Within r2SCAN+rVV10, KAc2Pd2Pt in Cmcm is found to have a mass density of 8.87 g/cm^3, an energy of cohesion of 4.62 eV/atom and a density of states at the Fermi level of 0.367 per eV per atom.
Within DFT-r2SCAN, MgNiSi in Pnma is found to have a mass density of 4.45 g/cm^3, a decomposition energy (negative if stable) of 35 meV/atom, an energy of cohesion of 4.07 eV/atom and a density of states at the Fermi level of 0.34 per eV per atom.